the reaction Al(acac)Cl2* → AlCl2* + acac* on Al/Cu-terminated θ-CuAl2(101) (acac: acetylacetonate) was studied in rev-vdW-DF2 (remark: DFT didn't follow the whole path), where its r(Al···O) of the scissile bond in the transition structure equals 1.84 Å, its transition-state imaginary-mode wavenumber with immobile slab atoms, sign dropped equals 38 1/cm, its net Bader charge of the adsorbate at the transition state equals -0.46 e and its zero-point energy correction to the forward activation energy equals -0.01 eV.